- amorphous In2O3, In atom (bonded to 6 O at 2.10 to 2.27 Å), defect-free, quenched sample 7: HSE06 on r2SCAN geometries (remark: such values missed their lab check, which had only other elements; a learned potential made the glass) ¹¹⁵In NQCC (C_Q) -178 MHz
- gas-phase ion-pair formation e⁻ + Cu(Me-amd)2 → Cu(Me-amd)⁺ + Me-amd⁻ + e⁻, Me-amd: N,N'-dimethylacetamidinato: B2GP-PLYP-D3(BJ)//ωB97X-D3(BJ) (remark: not checked against measurements) thermochemical threshold E$_{th}$(0 K) 7.59 eV
- diamond-cubic germanium (space group Fd-3m), complex formed by substitutional S and O at an interstitial site, at the measured lattice, charge +2, Cs symmetry, local vibrational mode: the 2nd highest of 3: r2SCAN meta-GGA vibrational frequency in the harmonic approximation 459 1/cm, harmonic frequency calculated in the 64-atom host supercell with one k-point 448 1/cm, harmonic LVM frequency with the defect's ¹⁶O replaced by ¹⁸O 444 1/cm
- WSe$_2$ in the monolayer limit, one impact of a neutral 25 eV Ar atom, incident along the normal, on a line that passes 1.12 Å from Se at the top and 1.16 Å from W 1.7 Å below the top, slab at 0 K, depths below the host's highest atom, negative above it: r2SCAN molecular dynamics (remark: one trajectory, not a mean) kinetic energy (KE) of the bombarding particle after 1.2 fs 25.02 eV, kinetic energy (KE) of the bombarding particle after 7.1 fs 24.93 eV, kinetic energy (KE) of the bombarding particle after 13 fs 24.17 eV, kinetic energy (KE) of the bombarding particle after 19.2 fs 20.52 eV, kinetic energy (KE) of the bombarding particle after 26.4 fs 11.17 eV, kinetic energy (KE) of the bombarding particle after 39.6 fs 3.23 eV
- HI* → H* + I* on mixed Al/Rh-terminated RhAl(110), I-precovered at 4.9 per nm², 1.01 nm² cell: r2SCAN+rVV10//rev-vdW-DF2 (remark: the same calculation in rev-vdW-DF2 missed its lab check on clean surfaces' barriers; a lower path, on which other bonds change too, may exist) reverse barrier referenced to the products adsorbed separately 1.63 eV, TS energy vs. gas-phase reactant 0.06 eV
- monoclinic hafnium oxide, complex formed by a Ca atom occupying a Hf lattice site and a Nb atom occupying a Hf lattice site, charge 0, spin 1/2, about C1 symmetry, nucleus: O with 3 Hf at 2.04 to 2.19 Å, 2.79 Å from the atom with the most spin: DD-PBE0 on HSE06 geometries (remark: this charge is never the stable one) ¹⁷O Fermi contact term -7.53 MHz, ¹⁷O dipolar hyperfine coupling T (A∥ = a$_{iso}$ + 2T) -7.21 MHz, site spin magnetisation (Voronoi-cell integration) 0.040 electrons
- bare silicon (001) surface with a 2×1 reconstruction, band of the antisymmetric Ge-H stretch of GeH2 bonded to two Ge (mixed with the antisymmetric Ge-H stretch of GeH2 bonded to Ge; one mode per cell) at the reacting site after the step Ge2H6(g) → Ge2H5* + H* (at the two atoms of one dimer (bare Si and bare Ge)), 2.4 nm² cell: DFT (PBEsol) (remark: the product may have lower forms) vibrational frequency in the harmonic approximation 2075 1/cm
- molybdite (molybdenum trioxide), W at an interstitial site: HSE06 hybrid DFT (remark: a lower state may be missing; spin-orbit coupling matters here, and is left out; less sure for a partly filled d or f shell; an unsure finite-size correction; the host's gap is unsure; this method missed its lab check) trap level E$_t$ − E$_v$ (6+/5+) 1.44 eV, trap depth E$_c$ − E$_t$ (6+/5+) 2.08 eV
- Co(0001) (clean surface), Br atom (bonded to 3 Co of the surface; one of 3 alike) of reacted SiBr4 (split into BrSi (on Co) and 3 × Br (on Co)), coverage 1.19 per nm²: RPBE ΔSCF on r2SCAN+rVV10 geometries (remark: its lab check passed, but had no case like this; other products may be lower) E$_B$(Br 3d5/2) (E$_F$ = 0, calibrated to one experimental line) 69.01 eV
- monoclinic gallium oxide, complex formed by a Li atom occupying a Ga lattice site and an O vacancy, on the Ga site with 4 O neighbours at a mean 1.84 Å and the O site with 3 Ga neighbours at a mean 1.91 Å, net spin 1 μB at charge +1 and 0 μB at charge 0: HSE06 hybrid DFT (remark: the carrier changes its orbital on the way; such barriers missed their lab check, and real ones can be far lower) ΔE$_b$ for electron capture, q = +1 (classical, from potential energy curves along the configuration coordinate) 0.56 eV, electron capture barrier from Marcus theory (initial charge state +1) 0.85 eV
- the reaction MoO(OH)I2* → MoOI2* + OH* on Mo(111): harmonic transition-state theory on rev-vdW-DF2 (remark: this method missed its lab check on barriers) base-10 logarithm of the forward reaction rate constant in s⁻¹ at 200 °C 10.4, base-10 logarithm of the forward reaction rate constant in s⁻¹ at 300 °C 11.0, base-10 logarithm of the forward reaction rate constant in s⁻¹ at 400 °C 11.4
- amorphous multicomponent oxide with In, Ga and Zn cations in a mole ratio of 1:1:2, Zn atom (bonded to 4 O; 3.23 Å from the defect) at an O vacancy (charge +2; the missing O was bonded to 2 In and 2 Zn; nearest metals Zn at 2.3 Å, In at 2.3 Å, In at 2.3 Å, Zn at 2.8 Å and Zn at 3.2 Å): r2SCAN meta-GGA (remark: not checked against measurements; a learned potential made the glass; without the cell's charged background, about 0.2 eV higher per unit of positive charge; with the core hole its sign may differ) initial-state Zn 1s core-level shift (CLS) from the mean Zn binding energy in the defect-free film 0.12 eV, defect-induced initial-state shift in the Zn 1s binding energy of the same atom 0.46 eV
- SiO2 on Si(001) (model 3), Si atom (bonded to 1 H at 1.48 Å and 3 Si at 2.31 to 2.33 Å; bonded to the added H; 2.1 Å into the Si from the interface) at a Si vacancy with added 3 H (charge +1; 3.3 Å into the Si from the interface) in a stack: r2SCAN ΔSCF on HSE06 geometries (remark: atoms' shifts narrowly missed their lab check; one small model of the interface; a final state kept from drawing electrons into an empty level; the frozen core made Si's shifts 12% too large in test molecules) Si 2p binding energy shift with respect to the average in the interior of defect-free silicon 0.10 eV
- RuTi (space group Pm-3m), Fe diffusing by the vacancy mechanism, on Ru's site, paired with a vacancy of Ru: r2SCAN meta-GGA net Bader charge of the Fe atom in the transition state -1.01 e, m_Fe at the TS 1.34 μB, relaxation volume ΔV$_{rel}$ at the transition state -0.8 Å3, nearest iron-titanium distance at the transition state 2.60 Å, nearest iron-ruthenium distance at the transition state 3.02 Å
- Si3N4, recoiling N atom, β-Si3N4 structure, on a threefold axis, bonded to 3 Si, 182-atom cell at 0 K, kicked about 3° off [10-10], 6° from pointing at a bonded neighbour, on a line that passes 0.2 Å from the Si atom 1.7 Å ahead, one trajectory after a recoil of 46.9 eV: r2SCAN molecular dynamics recoil atom displacement after 26.35 fs 0.88 Å, recoil atom displacement after 39.68 fs 1.37 Å, recoil atom displacement after 59.2 fs 1.69 Å, recoil atom displacement after 88.4 fs 1.68 Å, recoil atom displacement after 129.92 fs 1.79 Å, recoil atom displacement after 194.41 fs 2.17 Å
- gas-phase ion-pair formation e⁻ + MgCp(CF3) → Mg(CF3)⁺ + Cp⁻ + e⁻: r2SCAN-D4//ωB97X-D3(BJ) (remark: not checked against measurements) thermochemical threshold E$_{th}$(0 K) 9.35 eV
- zinc-blende gallium antimonide, antisite Ga on the Sb sublattice, in its lowest form at each charge: r2SCAN meta-GGA (remark: not checked against measurements) lowest principal value of the defect elastic dipole, q = -1, Fermi energy at the valence-band maximum (expansion positive) -7.4 eV, second-largest principal value of the elastic dipole tensor P$_{ij}$ at q = -1 with the Fermi level at the valence band edge (positive sign for expansion) -1.4 eV, maximum eigenvalue of the elastic dipole tensor P$_{ij}$ for q = -1 and E$_F$ = E$_{VBM}$ (positive = expansive) -1.4 eV
- GaAlAs2 (P-4m2) with Cd on 12.5% of the Ga sites (1.4×10²¹ cm⁻³), ordered alloy, periodic array of neutral dopants, at the undoped r2SCAN lattice: r2SCAN meta-GGA (remark: not checked against measurements) direction-averaged linear strain of the lattice at zero stress 0.412 %, strain along the c axis if the cell were allowed to relax 0.396 %, strain normal to the c axis if the cell were allowed to relax 0.421 %, (Δa/a)/N$_{dopant}$ 3.01 Å3, theoretical bandgap shift caused solely by the dopants' lattice strain -0.039 eV
- oxidative addition reaction W(CO)$_5$ + HF → WHF(CO)$_5$ in the gas phase: CCSD(T)//ωB97X-D3(BJ) (remark: the same calculation in ωB97M-V missed its lab check on activation energies; its basis overbinds saddles with such heavy atoms, so the barrier is probably too low) enthalpy barrier at 298 K with respect to the free reactants on the singlet potential energy surface 60.2 kJ/mol
- gaseous Te(OH), name: hydroxotellurium: binary-encounter-Bethe (BEB) theory on G0W0 levels//ωB97X-D3(BJ) (remark: not checked against measurements) total electron impact ionisation cross-section at 70 eV 7.36 Å², total electron impact ionisation cross-section at 100 eV 6.92 Å², total electron impact ionisation cross-section at 200 eV 5.28 Å², total electron impact ionisation cross-section at 500 eV 3.02 Å², total electron impact ionisation cross-section at 1000 eV 1.81 Å²
- β-phase ZrF$_4$(100), ligand transfer F* + Al(CH3)3 → CH3* + AlF(CH3)2, which hands CH3 to a top Zr atom (originally bonded to 6 F; already with 1 CH3 in place of as many F), 1.54 nm² cell: ωB97M-V//r2SCAN+rVV10 (remark: not checked against measurements) ΔE$_{ads}$ before reaction (negative if bound) -1.11 eV, energy of reaction from the isolated reactants to the adsorbed products, without desorption -0.74 eV, ΔE$_r$ between separated reactants and separated products, surface in its lowest-lying structure found 0.41 eV
- CHCHCHCHCCHCH_ads on rhodium (100): optB88-vdW//rev-vdW-DF2 (remark: the same calculation in rev-vdW-DF2 missed its lab check) E$_{form}$ using CH$_4$ gas and H$_2$ gas as references 5.50 eV
- reaction MoCl5(g) + H2(g) + NH3(g) → MoN(s) + 5 HCl(g): optB88-vdW//rev-vdW-DF2 (remark: this method missed its lab check, putting depositions too far uphill) ΔE$_{el}$ for the reaction 0.65 eV, Gibbs free energy change at 200 °C for gaseous reactants and products each at 1 bar -0.78 eV, Gibbs free energy change at 300 °C for gaseous reactants and products each at 1 bar -1.02 eV, Gibbs free energy change at 400 °C for gaseous reactants and products each at 1 bar -1.25 eV
- rutile tin dioxide, Sc atom occupying a Sn lattice site, net spin 2 μB at charge +1 and 1 μB at charge 0: DD-r2SCAN (remark: from an extrapolated curve; such barriers missed their lab check, and real ones can be far lower) ΔE$_b$ for electron capture, q = +1 (classical, from potential energy curves along the configuration coordinate) 0.47 eV, electron capture barrier from Marcus theory (initial charge state +1) 0.53 eV, E$_b$,p (classical, CC diagram, q = 0 before capture) 0.02 eV, Marcus barrier for hole capture in charge state 0 0.02 eV
- a single Cl adatom on monolayer MoTe2: rev-vdW-DF2 (remark: not checked against measurements) adsorption energy referenced to the isolated gas-phase atom (negative if bound) -1.491 eV
- Ru (space group P63/mmc), cleavage through a sheet of Pb on Ru sites in the (0001) plane, 3.95 Pb per nm² or 1 per 4 primitive cells of the plane, neutral cell, cut between atomic planes 2.13 Å apart: r2SCAN+rVV10 on r2SCAN geometries (remark: not checked against measurements; r2SCAN probably overstates the clean faces' magnetism) relaxed work of separation W$_{sep}$ (both surfaces combined) 4.27 J/m2
- amorphous In-Ga-Zn oxide (In:Ga:Zn = 5:1:6), O atom (neighbours Zn at 1.88 Å (which has 3 O), In at 2.06 Å (4 O), In at 2.12 Å (5 O); 2.43 Å from the defect) at an O vacancy (charge +2; the missing O was bonded to 3 In and 1 Ga; nearest metals In at 2.4 Å, In at 2.5 Å, Ga at 2.6 Å, In at 2.8 Å and Zn at 3.4 Å), 1 eV broadening, energy scale calibrated to ZnO's measured peak: LAK with a full core hole on r2SCAN geometries (remark: not checked against measurements; a learned potential made the glass) O K-edge XAS peak cross-section (1st of 5 peaks) 1.01 Mb, O K-edge absorption cross section at the 2nd of 5 peaks 0.61 Mb, O K-edge absorption cross section at the 3rd of 5 peaks 0.61 Mb, σ$_{peak}$ (O K-edge, peak 4 of 5) 0.40 Mb, σ$_{peak}$ (O K-edge, peak 5 of 5) 0.46 Mb
- InGaZnO$_4$ (space group R3m) doped with 3.1×10²¹ cm⁻³ Pb on 25% of the Zn sites, crystal with Ga and Zn in separate layers, periodic array of neutral dopants, at the undoped r2SCAN lattice, site symmetry m, no spin-orbit coupling: r2SCAN meta-GGA (remark: not checked against measurements; the host is distorted throughout the cell) theoretical mean energy of the Pb s in-gap level relative to the valence band maximum 1.64 eV, theoretical Pb s gap-state band bottom, measured from the valence-band maximum 1.29 eV, theoretical top of the Pb s level in the gap above the valence band edge 1.80 eV, occupation of the in-gap Pb s state 100 %, Pb s gap level, fraction on Pb 29 %
- HfSiO4 (space group I41/amd), P on Si's site next to P on Si's site, in its lowest form at each charge: r2SCAN meta-GGA (remark: the pair may not be bound; not checked against measurements) trap level E$_t$ − E$_v$ (2+/0) 4.60 eV, pressure derivative of the (+2/0) level position above the valence-band maximum 17 meV/GPa, pressure coefficient of the (+2/0) transition level relative to the conduction band, as depth below the CBM 8 meV/GPa
- c-boron nitride, complex formed by a Si atom occupying a B lattice site and a Si atom occupying a B lattice site, charge +1, spin 1/2, about C2v symmetry, nucleus: B with 4 N at 1.53 to 1.58 Å, 2.55 Å from the atom with the most spin, mean of 2 alike: PBEsol on HSE06 geometries ¹¹B Fermi contact term A$_{iso}$ 7.61 MHz, b(¹¹B) (A∥ = a + 2b) 1.48 MHz, boron-11 quadrupole coupling constant (QCC) -0.52 MHz, site spin magnetisation (Voronoi-cell integration) 0.034 electrons
- amorphous Ga-Zn oxide (Ga:Zn = 1:1), O atom (bonded to 1 Ga and 2 Zn; 3.06 Å from the defect) at interstitial H (charge -1; as H on metal; nearest metals Zn at 1.7 Å, Zn at 1.7 Å, Zn at 3.2 Å, Ga at 3.3 Å and Ga at 3.3 Å): LAK on r2SCAN geometries (remark: such values missed their lab check; a learned potential made the glass; usually not the lowest form at this charge) C_Q (e²qQ/h) of ¹⁷O 4.58 MHz
- MgO (space group Fm-3m), Sb on Mg's site, charge -1, no free-carrier scattering, 1e20 defects/cm³: PBEsol (partly with r2SCAN force constants) + T-matrix and Boltzmann transport (remark: the same calculation in r2SCAN missed its lab check on dopants that give free carriers; the defect's scattering is probably a little low; may not be converged in the phonon mesh) κ$_{ph}$ at T = 200 K 27.6 W/m·K, κ$_{ph}$ at T = 400 K 20.8 W/m·K, κ$_{ph}$ at T = 600 K 15.3 W/m·K